Calculated properties

Ni₂Pd₄AgAu₃ (C2/m, no. 12) was studied in r²SCAN, where its incompressibility equals 158 GPa.